monoclinic HfO2 (P21/c), Re on the Hf site (ReHf), net spin 2 μB at charge -1 and 3 μB at charge -2 / DFT-HSE06 (remark: a lower electronic state was found; one charge is never the lowest (negative U); the spin is unsure; such energies were too low in their lab check) / vertical photoionization energy for electron emission from charge state -2: 2.89 eV